Computed values

the gas-phase reaction SiH3(NEt2) → SiH2 + HNEt2 / ωB97M-V//PBE0-D3(BJ) (remark: not checked against measurements) / reaction enthalpy at 298 K 262.3 kJ/mol / Gibbs energy of reaction at 298 K and 1 bar 217 kJ/mol / Gibbs energy of reaction at 500 K and 1 bar 185 kJ/mol / Gibbs energy of reaction at 700 K and 1 bar 153 kJ/mol
gas-phase reaction SiBr3Cl → SiBr2Cl + Br / r²SCAN-D4//PBE0-D3(BJ) / reaction enthalpy at 298 K 357.3 kJ/mol
homogeneous gas-phase protolytic reaction between SiH<sub>3</sub>N(CH<sub>3</sub>)<sub>2</sub> and HI producing SiH<sub>2</sub>IN(CH<sub>3</sub>)<sub>2</sub> and H<sub>2</sub> / ωB97M-V//ωB97X-D3(BJ) / reaction enthalpy at 298 K -85.6 kJ/mol / Gibbs energy of reaction at 100 °C and 1 bar -73.2 kJ/mol / Gibbs energy of reaction at 200 °C and 1 bar -69.8 kJ/mol / Gibbs energy of reaction at 300 °C and 1 bar -66.5 kJ/mol / Gibbs energy of reaction at 400 °C and 1 bar -63.3 kJ/mol
formation of In(N(CH<sub>3</sub>)<sub>2</sub>)(CH<sub>3</sub>)<sub>2</sub> and SiH<sub>3</sub>CH<sub>3</sub> from In(CH<sub>3</sub>)<sub>3</sub> and SiH<sub>3</sub>N(CH<sub>3</sub>)<sub>2</sub> by gas-phase ligand exchange / ωB97M-V//ωB97X-D3(BJ) (remark: not checked against measurements) / reaction enthalpy at 298 K 6.1 kJ/mol / Gibbs energy of reaction at 100 °C and 1 bar 17.6 kJ/mol / Gibbs energy of reaction at 200 °C and 1 bar 20.5 kJ/mol / Gibbs energy of reaction at 300 °C and 1 bar 23.3 kJ/mol / Gibbs energy of reaction at 400 °C and 1 bar 26.2 kJ/mol
gas-phase reaction TaBr5 → TaBr4 + Br / PBE0-D3(BJ) (remark: not checked against measurements) / reaction enthalpy at 298 K 274.0 kJ/mol / reaction entropy at 298 K and 1 bar 145 J/(mol K)
gas-phase ligand-exchange reaction WCl<sub>6</sub> + BH<sub>3</sub> → WHCl<sub>5</sub> + BH<sub>2</sub>Cl / ωB97M-V//ωB97X-D3(BJ) (remark: not checked against measurements) / reaction enthalpy at 298 K -31.7 kJ/mol / Gibbs energy of reaction at 100 °C and 1 bar -49.4 kJ/mol / Gibbs energy of reaction at 200 °C and 1 bar -54.1 kJ/mol / Gibbs energy of reaction at 300 °C and 1 bar -58.7 kJ/mol / Gibbs energy of reaction at 400 °C and 1 bar -63.3 kJ/mol
gas-phase oxidative-addition pathway from CuCl + H<sub>2</sub>O to CuH(OH)Cl / ωB97M-V//ωB97X-D3(BJ) (remark: this method missed its lab check on transition metals' reaction enthalpies; a species has a lower, rearranged form; a species is a high-lying triplet, not what would really form) / reaction enthalpy at 298 K 257.8 kJ/mol / Gibbs energy of reaction at 100 °C and 1 bar 294.5 kJ/mol / Gibbs energy of reaction at 200 °C and 1 bar 304.4 kJ/mol / Gibbs energy of reaction at 300 °C and 1 bar 313.9 kJ/mol / Gibbs energy of reaction at 400 °C and 1 bar 323.3 kJ/mol
gas-phase reaction Si(CH3)3(N(C(CH3)(NCH3))(CH3)) → Si(CH3)3(N(C(CH3)(N))(CH3)) + CH3 / ωB97M(2)//PBE0-D3(BJ) / reaction enthalpy at 298 K 326.4 kJ/mol
gas-phase reaction Ta(NtBu)H(NMe2)2 → Ta(NtBu)(NMe2) + HNMe2 / ωB97M(2)//PBE0-D3(BJ) (remark: not checked against measurements) / reaction enthalpy at 298 K 338.7 kJ/mol
gas-phase reaction GeMe3(OEt) → GeMe3(OH) + C2H4 / r²SCAN-D4//PBE0-D3(BJ) (remark: not checked against measurements) / reaction enthalpy at 298 K 63.5 kJ/mol
gas-phase reaction ZrBr4 + HF → ZrFBr3 + HBr / ωB97M(2)//PBE0-D3(BJ) (remark: not checked against measurements) / reaction enthalpy at 298 K -18.0 kJ/mol
gas-phase reaction CH2CHCHCH2 → CH2CHCHCH + H / optB88-vdW//PBE0-D3(BJ) (remark: not checked against measurements) / reaction enthalpy at 298 K 459.0 kJ/mol
gas-phase reaction MoOI3 → MoI3 + O / r²SCAN+rVV10//PBE0-D3(BJ) (remark: not checked against measurements) / reaction enthalpy at 298 K 627.2 kJ/mol
gas-phase reaction AlCpI2 → AlCpI + I / r²SCAN-D4//PBE0-D3(BJ) (remark: not checked against measurements) / reaction enthalpy at 298 K 297.8 kJ/mol
gas-phase reaction Ni(EtCp)2 → Ni(cyclo[C(CH2)CHCHCHCH])(EtCp) + CH3 / RPBE//PBE0-D3(BJ) (remark: not checked against measurements) / reaction enthalpy at 298 K 212.2 kJ/mol
gas-phase reaction AlMe2(nPr) → AlHMe2 + propene / r²SCAN-D4//PBE0-D3(BJ) (remark: not checked against measurements) / reaction enthalpy at 298 K 114.4 kJ/mol
the gas-phase silylation In(CH3)3 + Si2H6 → In(SiH3)(CH3)2 + SiH3CH3 / CCSD(T)//ωB97X-D3(BJ) (remark: not checked against measurements) / reaction enthalpy at 298 K -42.0 kJ/mol
the gas-phase reaction Si(CH3)3(OCH3) + SiH(OSiH3)3 → SiH(CH3)3 + Si(OCH3)(OSiH3)3, second reactant: a molecular model of a hydride; surface modeled: silica / ωB97M-V//ωB97X-D3(BJ) (remark: not checked against measurements) / reaction enthalpy at 298 K -13.8 kJ/mol / Gibbs energy of reaction at 100 °C and 1 bar -15.6 kJ/mol / Gibbs energy of reaction at 200 °C and 1 bar -15.6 kJ/mol / Gibbs energy of reaction at 300 °C and 1 bar -15.5 kJ/mol / Gibbs energy of reaction at 400 °C and 1 bar -15.4 kJ/mol
the gas-phase oxidative addition RhCl(CO)2 + Si2H6 → Rh(SiH3)2Cl(CO)2 / CCSD(T)//ωB97X-D3(BJ) (remark: the same calculation in ωB97M-V missed its lab check on transition metals' reaction enthalpies) / reaction enthalpy at 298 K -127.1 kJ/mol
the gas-phase reaction Be(OMe)2 → BeH(OMe) + HCHO / PBE0-D3(BJ) (remark: not checked against measurements) / reaction enthalpy at 298 K 227.7 kJ/mol / reaction entropy at 298 K and 1 bar 113 J/(mol K)
gas-phase ligand-exchange reaction GeCl<sub>4</sub> + Al(CH<sub>3</sub>)<sub>3</sub> → GeCl<sub>3</sub>CH<sub>3</sub> + Al(CH<sub>3</sub>)<sub>2</sub>Cl / r²SCAN-D4//ωB97X-D3(BJ) (remark: not checked against measurements) / reaction enthalpy at 298 K -123.9 kJ/mol
the gas-phase reaction SiH3(NMe2) + NH3 → SiH2(NH2)(NMe2) + H2 / ωB97M(2)//PBE0-D3(BJ) / reaction enthalpy at 298 K -53.4 kJ/mol
gas-phase abstraction pathway from WF<sub>6</sub> + H to WF<sub>5</sub> + HF / PW6B95-D3(BJ)//ωB97X-D3(BJ) (remark: the same calculation in ωB97M-V missed its lab check on transition metals' reaction enthalpies; strong spin-orbit coupling is left out) / reaction enthalpy at 298 K -65.8 kJ/mol
gas-phase reaction SbH2(iBu) → SbH3 + Me2C=CH2 / CCSD(T)//PBE0-D3(BJ) (remark: not checked against measurements) / reaction enthalpy at 298 K 82.5 kJ/mol